According to r2SCAN+D3(BJ), YSc2InN4 in I4/mmm, no. 139 has a conduction-band effective mass of 0.36 m₀. At the r2SCAN+D3(BJ) level, tetragonal SiS2 in I-42d (remark: doubtful: it includes the strain energy of another functional's geometry) shows a ΔE (vs. Ibam phase) of 0.270 meV/atom. At the GFN1-xTB (tight binding) level, α-Si3N4 in P31c (-1.5% uniaxial strain along [11-20], other dimensions held) shows a total energy per atom referenced to zero strain of 2.524 meV/atom and a stress along the uniaxial loading direction (positive for tension) of -4.740 GPa. According to PBE, WZrS4 in P1, no. 1 has a D_calc of 3.984 g/cc, a mean NN distance of 2.304 angstrom, a lattice parameter along the a axis of 8.112 angstrom, a lattice parameter b of 8.132 angstrom and a c lattice constant of 11.54 angstrom. According to GW (G0W0 from PBEsol), Rb5Cl4I in P4/mmm, no. 123 has a calculated bandgap energy of 6.2 eV. At the PBE level, Hf3InN4 in Pm-3m, no. 221 shows a density of electronic states g(E) within roughly 0.2 eV on either side of the Fermi level of 0.288 states/eV per atom. According to PET-MAD-S 1.6 (machine-learned potential), Pt2GeSi in Pmc21, no. 26 has a V/N of 16 Å3/atom. At the PBE level, Sc5Al2N7 in R-3m, no. 166 shows a harmonic average of the effective mass of holes over crystal directions of 0.429 m₀. According to PBE, L12 Ni3In (remark: without LO-TO splitting) has a maximum zone-center phonon frequency (no LO-TO splitting) of 240 cm-1. According to PBE+D3(BJ), TaWMo2Se8 in Cm (+1.5% uniaxial strain along [001]) has a V/N of 20 Å3/atom. At the PBE+D3(BJ) level, GeBi2I2 in R-3m, no. 166 (remark: doubtful) shows a density of electronic states g(E) within roughly 0.2 eV on either side of the Fermi level of 0.035 states/eV per atom. At the PBE+D3(BJ) level, W4S5Te3 in P3m1, no. 156 (-1% uniaxial deformation along [1-100]) shows a mean transverse normal strain of 0.200 %.